[r2SCAN+rVV10] O-covered Ir(111) (0.25 ML, fcc sites, 2×2), surface Ir atom (bonded to H and 9 Ir; 1.2 Å below the adsorbate-free surface's top heavy atom) beside reacted HCHO (split into CHO (on Ir and O) and H (on Ir)), areal coverage of 0.98 per square nanometer (remark: other products may be lower): internuclear distance of the iridium-hydrogen bond = 1.59 Å, d_min(Ir–Ir) = 2.66 Å, maximum Ir–Ir bond length = 2.76 Å